DFT results

Crystal  Symmetry  System  Method  Result
Li<sub>2</sub>AgP  P6<sub>3</sub>/mmc  pressure: 3 GPa  LDA (VWN)  electronic DOS in a window of about ±0.2 eV centered on the Fermi energy 0.075 states/eV per atom
HfVSe<sub>4</sub>  P2/m  (100) in-plane biaxial strain of -0.75%  PBEsol  max. atomic spin moment m<sub>s</sub> 1.505 μ_B
Pt<sub>10</sub>GaAlP<sub>2</sub>  Pmmm  +3% [100] uniaxial strain  WC  electronic DOS in a window of about ±0.4 eV centered on the Fermi energy 0.204 states/eV per atom
TlAlF<sub>4</sub>  P4/mmm  +1.5% [001] uniaxial strain  PBEsol  calculated lowest direct band-gap energy E<sub>dir</sub> 4.246 eV